With r2SCAN on r2SCAN+rVV10 geometries, we obtain for a freestanding Hf0.5Zr0.5O2 membrane with (001) faces and 6 cation layers, derived from the monoclinic P21/c polymorph (Hf and Zr in alternate planes, 2×1 cell, bare, doped with 2 N for O and 1 O vacancy per 53 Å² cell, dopants in the middle layers) (remark: not checked against measurements; the doped film is only metastable) a solution energy (taking up NH3 and giving off H2O) of 3.222 eV per N. With one-shot HSE06 on r2SCAN+rVV10 orbitals and geometries, we obtain for a freestanding HfO2 membrane with (001) faces and 6 cation layers, derived from the monoclinic P21/c polymorph (2×1 cell, bare, doped with 1 N for O and 1 F for O per 53 Å² cell, dopants in the middle layers) (remark: not checked against measurements) a solution energy (taking up HF and NH3 and giving off H2O) of 1.870 eV per N.